crystal  space group  system  method  formation enthalpy [eV]
InAlAs2  P-4m2  neutral Al vacancy, Al-rich  r2SCAN  4.2